Simulation summary

- monoclinic HfO2, substitutional Si on the Hf site adjacent to substitutional Ba on the Hf site, charge -2, atom: Ba with 9 O at 2.38 to 3.36 Å, part of the defect: HSE06 ΔSCF on r2SCAN geometries (remark: such values missed their lab check, which had only other elements) core-level Ba 3d binding-energy shift (relative to Ba on Hf's site at charge -2) 0.55 eV